Simulation summary

Q: What does r²SCAN give for Sc3NiPtCu3 (P-62c)?
A: The volume is 16.4 Å³ per atom.